Fm-3m Au(111) on C2/c SnNb2O6(11-1), fit 2 by r²SCAN+rVV10 with HSE06 band edges (remark: this method failed a lab check: a barrier's change between two metals on one substrate) -> electron barrier 1.30 eV, hole barrier 1.18 eV
TaMoN(001) (P4/nmm)/SnSe(100) (Pnma) by r²SCAN+rVV10 with HSE06 band edges (remark: this method failed a lab check: a barrier's change between two metals on one substrate) -> electron barrier -0.231 eV, hole barrier 1.21 eV
Mg(10-10) (P63/mmc)/GdAlO3(100) (Pnma), fit 2 by r²SCAN+rVV10 with HSE06 band edges (remark: this method failed a lab check: a barrier's change between two metals on one substrate; 4f levels left out) -> electron barrier 2.02 eV, hole barrier 4.82 eV
ErAs(100) (Fm-3m)/CaSe(100) (Fm-3m), fit 2 by r²SCAN+rVV10 with HSE06 band edges (remark: this method failed a lab check: a barrier's change between two metals on one substrate; 4f levels left out) -> electron barrier 1.48 eV, hole barrier 1.36 eV
HfB2(10-11) (P6/mmm)/AlAs(110) (F-43m) by r²SCAN+rVV10 with HSE06 band edges (remark: this method failed a lab check: a barrier's change between two metals on one substrate) -> electron barrier 0.714 eV, hole barrier 1.27 eV
Ir2P(110) (Fm-3m)/ScPdSb(110) (F-43m) by r²SCAN+rVV10 with HSE06 band edges (remark: this method failed a lab check: a barrier's change between two metals on one substrate) -> electron barrier 0.513 eV, hole barrier -0.113 eV
ZrSi2(010) (Cmcm)/RbGeI3(100) (Pm-3m) by r²SCAN+rVV10 with HSE06 band edges (remark: this method failed a lab check: a barrier's change between two metals on one substrate) -> electron barrier 0.796 eV, hole barrier -0.438 eV
Nb3Au(110) (Pm-3n)/Bi2Al4O9(001) (Pbam) by r²SCAN+rVV10 with HSE06 band edges (remark: this method failed a lab check: a barrier's change between two metals on one substrate) -> electron barrier 1.14 eV, hole barrier 2.72 eV